First-principles data

r²SCAN gives InCu<sub>4</sub>La<sub>2</sub>Ge<sub>3</sub> in P-4m2 a field gradient Vzz (La) of 6.30 ×10²¹ V/m², a field gradient's asymmetry (La) of 0.64, a quadrupole coupling size (La) of 31.4 MHz, a highest NQR line (La) of 6.43 MHz, a field gradient Vzz (In) of -15.5 ×10²¹ V/m² and a field gradient's asymmetry (In) of 0.00.

r²SCAN gives BeLiN in P2<sub>1</sub>/c a mean Bader charge (Li) of 0.87 e, a mean Bader charge (Be) of 1.70 e and a mean Bader charge (N) of -2.57 e.

r²SCAN gives Yb<sub>2</sub>Ba<sub>3</sub>O<sub>5</sub>Cl<sub>2</sub> in I4/mmm a hole mass (in the ab plane) of 3.1 m_e.

r²SCAN gives Pt<sub>6</sub>NiSc in P4/mmm a bulk modulus of 226 GPa.

r2SCAN+rVV10 gives C<sub>8</sub>H<sub>20</sub>N<sub>2</sub>NiO<sub>6</sub> in P2<sub>1</sub>/c a volume of 8.1 Å³/atom.

r2SCAN+rVV10 predicts that C10H11FeN4O3S in P-1 has a hole mass (at 9° from [10−1]) of 9.7 m_e and a hole mass (at 15° from [101]) of 28 m_e.

r²SCAN gives BaPt2Zn3 in Cmcm an interband ε2 (0.5 eV) of 65, an interband ε2 (0.75 eV) of 64, an interband ε2 (1 eV) of 34, an interband ε2 (1.25 eV) of 25, an interband ε2 (1.5 eV) of 22 and an interband ε2 (2 eV) of 17.

r²SCAN gives CuSc<sub>2</sub>P<sub>4</sub>O<sub>14</sub> in P2<sub>1</sub>/c a shear modulus of 37.2 GPa, a Young's modulus of 90.5 GPa, a Poisson ratio of 0.22, a density of 2.87 g/cm³, a hydrostatic bulk modulus of 49.9 GPa and a universal anisotropy index of 0.80.

r²SCAN predicts that BiRa<sub>2</sub>CsO<sub>5</sub> in Immm has an electron mass (along c) of 0.48 m_e, an electron mass (along a) of 0.52 m_e and an electron mass (along b) of 0.98 m_e.

r²SCAN predicts that Sc<sub>4</sub>InC<sub>2</sub>Bi in P-6m2 has an interband ε2 (3 eV) of 9.0 and an interband ε2 (5 eV) of 8.1.

r2SCAN+rVV10 gives ordered Cu3Ta0.5Nb0.5Te4 in P-4m2 a quadrupole coupling size (Nb) of 0.241 MHz and a highest NQR line (Nb) of 0.040 MHz.

r²SCAN gives AlZn<sub>11</sub>Mg in C2/m a states at the Fermi level per eV per atom of its element (Zn 3d) of 0.007 and a states at the Fermi level per eV per atom of its element (Al 3p) of 0.28.

r²SCAN gives Cu<sub>3</sub>NiMg<sub>2</sub> in R-3m a nearest neighbours (Cu–Cu) of 2.43 Å, a nearest neighbours (Ni–Cu) of 2.46 Å and a nearest neighbours (Mg–Ni) of 2.84 Å.

r2SCAN+rVV10 predicts that Rb6AuH3Cl2 in C2/m has a computed band gap of 3.05 eV.

r²SCAN gives PdGe<sub>12</sub>Si<sub>16</sub>P<sub>3</sub> in P1 a nearest neighbours (Pd–P) of 2.27 Å, a nearest neighbours (Si–P) of 2.27 Å, a nearest neighbours (P–P) of 2.29 Å, a nearest neighbours (Pd–Si) of 2.32 Å, a nearest neighbours (Si–Si) of 2.33 Å and a nearest neighbours (Ge–P) of 2.34 Å.

r²SCAN gives TiLaO<sub>3</sub>Br in C2/m a volume of 17.6 Å³/atom.

r2SCAN shifted to the HSE06 gap+SOC predicts that KNaAuBi in P21/m has a refractive index at long wavelengths of 3.60, an electronic permittivity of 12.9, a refractive index at 589 nm of 3.51, a birefringence at long wavelengths of 1.568, a birefringence at 589 nm of 1.263 and an onset of direct absorption at 1 per μm of 0.92 eV.

r²SCAN gives WSr<sub>2</sub>O<sub>5</sub> in Pnma a hole mass (along b) of 2.5 m_e, a hole mass (along a) of 4.0 m_e and a hole mass (along c) of 12 m_e.

r²SCAN gives Zn<sub>3</sub>Rh<sub>4</sub>Ta in P4/mmm a volume of 13.9 Å³/atom.

r²SCAN gives GaAgSr in Pnma a mean Bader charge (Sr) of 1.34 e, a mean Bader charge (Ag) of -0.87 e and a mean Bader charge (Ga) of -0.47 e.

r2SCAN shifted to the HSE06 gap predicts that ScPrTeO<sub>6</sub> in P-31c has a refractive index at long wavelengths of 1.88, an electronic permittivity of 3.53, a refractive index at 589 nm of 1.91, a birefringence at long wavelengths of 0.053, a birefringence at 589 nm of 0.057 and a Abbe number of 44.

r2SCAN+rVV10 gives CeRbCsBr<sub>6</sub> in P-31c an energy above hull of 76 meV/atom, a cohesive energy of 3.53 eV/atom and a density of 3.55 g/cm³.

r²SCAN predicts that Zn<sub>3</sub>P<sub>2</sub>S<sub>8</sub> in P-4n2 has a hole mass (in the ab plane) of 1.6 m_e and a hole mass (along c) of 0.95 m_e.

r²SCAN predicts that Rh<sub>3</sub>Ni<sub>2</sub>Y in P6/mmm has a field gradient Vzz (Y) of 4.53 ×10²¹ V/m², a field gradient's asymmetry (Y) of 0.00, a field gradient Vzz (Ni) of 1.84 ×10²¹ V/m², a field gradient's asymmetry (Ni) of 0.00, a quadrupole coupling size (Ni) of 7.22 MHz and a highest NQR line (Ni) of 3.61 MHz.